Simulation summary

Calculations on an InTi3(001) slab (space group Pmmn) (10.5 Å thick film) with MS-PBEl yield an electronic DOS in a window of about ±0.2 eV centered on the Fermi energy of 1.045 states/eV per atom.
Calculations on a Fe5Si(11-20) slab (space group P-3m1) (3.9 Å thick film) with DFT-HSE06 yield an electronic DOS in a window of about ±0.2 eV centered on the Fermi energy of 0.325 states/eV per atom, a near-EF spin polarization of -11.65 % and a max. atomic spin moment ms of 3.044 Bohr magnetons.
Calculations on an AsScTeY(11-20) slab (space group R3m) (4.0 Å thick film) with DFT-r2SCAN yield an electronic DOS in a window of about ±0.2 eV centered on the Fermi energy of 0.686 states/eV per atom.
With MGGAC, we obtain for Cu4Pt5 (space group I4/mmm) an electronic DOS in a window of about ±0.2 eV centered on the Fermi energy of 0.725 states/eV per atom.
Calculations on an AuCu2La(11-20) slab (space group R3m) (6.4 Å thick film) with DFT-PBEsol yield an electronic DOS in a window of about ±0.2 eV centered on the Fermi energy of 0.498 states/eV per atom.
Calculations on an AlCu2Pt(100) slab (space group I-4m2) (7.5 Å thick film) with DFT-HSE06 yield an electronic DOS in a window of about ±0.2 eV centered on the Fermi energy of 0.292 states/eV per atom.
Calculations on SiTaTe (space group P4/nmm) with HSE06+D3(BJ) yield an electronic DOS in a window of about ±0.2 eV centered on the Fermi energy of 0.327 states/eV per atom.
Calculations on a beta-SiZr(100) slab (space group Cmcm) (11.2 Å thick film) with AM05 yield an electronic DOS in a window of about ±0.2 eV centered on the Fermi energy of 0.645 states/eV per atom.